Calculations on monoclinic Cd3Y4Fe2 (P2/m, #10) (with the lattice vectors of Mg3Y4Fe2) with MACE-MPA-0 (machine-learned potential) yield a bulk modulus of 42 GPa.
With PET-OMat-S (machine-learned potential), we obtain for orthorhombic Nb7W5 (Cmmm, #65) a bulk modulus of 215 GPa.
Calculations on cubic LiAg3 (Pm-3m, #221) (with the lattice vectors of PtAg3) with r²SCAN yield a bulk modulus of 74 GPa.
Calculations on orthorhombic SbNO (I212121, #24) with GGA-PBEsol yield a bulk modulus of 21 GPa.